Simulation summary

formula, symmetry, functional, result
Y4Ru3Pd, P4/mmm, r2SCAN meta-GGA, second-order elastic constant C11 202 GPa; second-order elastic constant C12 69.0 GPa; second-order elastic constant C13 70.1 GPa; second-order elastic constant C33 192 GPa; second-order elastic constant C44 37.2 GPa; second-order elastic constant C66 39.2 GPa
In5I5Cl, C2/m, r2SCAN+rVV10, N(EF) with SOC 0.26 per eV per atom
Ag2Au5Ge2, P-1, r2SCAN meta-GGA, unscreened intraband plasma energy 4.66 eV; smallest eigenvalue of the unscreened plasma frequency tensor 3.57 eV; −Re(ε)/Im(ε) at a wavelength of 633 nm 0.65; solar-weighted absorptance of an optically thick sample 30 %; fraction of daylight transmitted by a 10-nm-thick film 21 %; hyperbolic bandwidth 0.00 eV
Ba3MgSi2O8, P-3, r2SCAN meta-GGA, main component Vzz of the EFG tensor at Si -2.30 ×10²¹ V/m²; η of the EFG at Si 0.22
cubic Ba6In2NF, "Fm-3m, cubic", r2SCAN+rVV10, occupation n_5p per Ba atom 6.0; Ba 5p-band center vs. EF (occupied states) -14.05 eV; occupation n_5s per In atom 1.6; In 5s-band center vs. EF (occupied states) -4.71 eV; occupation n_5p per In atom 3.3; In 5p-band center vs. EF (occupied states) -0.61 eV
cubic Sc2NiCu, "Fm-3m, cubic", r2SCAN meta-GGA, modulus of rigidity (G) 43.0 GPa; modulus of elasticity 114 GPa; negative ratio of transverse to axial strain 0.32; mass density 5.42 g cm⁻³; B 106 GPa; A^U 0.02
orthorhombic Ti5Rh6Pd, "Immm, orthorhombic", r2SCAN meta-GGA, position of the reflectivity dip 580 nm; minimum reflectance of the dip 52 %
monoclinic Rb2BaSrBr6, "P2_1/c, monoclinic", HSE06 hybrid DFT, calculated Eg 5.77 eV
orthorhombic Ca6Pd5Cu, "Immm, orthorhombic", r2SCAN meta-GGA, product of resistivity and electron mean free path along the least favourable axis 21.8 ×10⁻¹⁶ Ω m²
La2InO2, I4/mmm, r2SCAN meta-GGA, valence-band hole effective mass within the ab plane 0.16 m0; effective mass of holes in the c direction 2.3 m0
monoclinic Co(VO)2(PO4)2, "P2_1/c, monoclinic", r2SCAN+U, modulus of rigidity (G) 57.5 GPa; modulus of elasticity 146 GPa; negative ratio of transverse to axial strain 0.27; mass density 3.72 g cm⁻³; B 101 GPa; A^U 0.63
tetragonal Sc2InAl, "I4/mmm, tetragonal", r2SCAN meta-GGA, occupation n_3d per Sc atom 1.9; Sc 3d-band center vs. EF (occupied states) -1.52 eV; occupation n_5s per In atom 1.1; In 5s-band center vs. EF (occupied states) -6.11 eV; occupation n_5p per In atom 2.5; In 5p-band center vs. EF (occupied states) -2.59 eV
trigonal La2MgZn6, "P-3m1, trigonal", r2SCAN meta-GGA, magnitude of e²qQ/h at the Mg site 3.13 MHz; highest NQR transition frequency for Mg 0.939 MHz; main component Vzz of the EFG tensor at Zn 2.59 ×10²¹ V/m²; η of the EFG at Zn 0.84; magnitude of e²qQ/h at the Zn site 7.65 MHz; highest NQR transition frequency for Zn 2.08 MHz
orthorhombic ZrRhSi, "Pnma, orthorhombic", r2SCAN meta-GGA, unscreened intraband plasma energy 3.01 eV; smallest eigenvalue of the unscreened plasma frequency tensor 2.51 eV; energy of the lowest-lying plasmon 19.55 eV; solar-weighted absorptance of an optically thick sample 48 %; fraction of daylight transmitted by a 10-nm-thick film 24 %; hyperbolic bandwidth 0.00 eV
monoclinic MgVF5, "P2_1/c, monoclinic", r2SCAN+U shifted to the HSE06 gap, energy at which direct absorption first reaches 1 per micrometre 3.70 eV; calculated blueshift of the absorption onset from the bandgap 0.03 eV; energy at which direct absorption first reaches 10 per micrometre 7.00 eV; direct absorption coefficient at 589 nm 0.00 per μm; η_max of an ideal 0.5 μm thick solar cell (direct transitions only) 0.4 %
tetragonal CoRu2Ir9, "P4/mmm, tetragonal", r2SCAN meta-GGA, magnitude of the Co spin magnetic moment with spin-orbit coupling 1.98 μB
tetragonal ScPd4CuGa2, "P4/mmm, tetragonal", r2SCAN meta-GGA, occupation n_4s per Ga atom 1.2; Ga 4s-band center vs. EF (occupied states) -7.23 eV; occupation n_4p per Ga atom 2.4; Ga 4p-band center vs. EF (occupied states) -3.59 eV
Au5Sb, P-62m, r2SCAN meta-GGA, product of resistivity and electron mean free path along the least favourable axis 15.3 ×10⁻¹⁶ Ω m²
hexagonal SrPdAs, "P-6m2, hexagonal", r2SCAN meta-GGA, DOS(EF) 0.52 per eV per atom
TaVGaC, P-3m1, r2SCAN meta-GGA, "CIELAB lightness L* 75; a* value 2; CIELAB b* (+ yellow, − blue) -1; CIELAB chroma 3"
rhombohedral La2Mg16Rh, "R3m, rhombohedral", r2SCAN meta-GGA, V/N 23.8 Å3/atom
tetragonal ScW2Al4, "I4/mmm, tetragonal", r2SCAN meta-GGA, N(EF) with SOC 0.42 per eV per atom; E_coh (SOC) 5.09 eV atom⁻¹
tetragonal Rb2TlMn2F7, "I4/mmm, tetragonal", HSE06 hybrid DFT, maximum absolute site-projected moment within Mn spheres 4.25 μB
tetragonal CaPd2Sn2, "P4/nmm, tetragonal", r2SCAN meta-GGA, Pd–Sn nearest-neighbor distance 2.61 Å; Ca–Sn nearest-neighbor distance 3.44 Å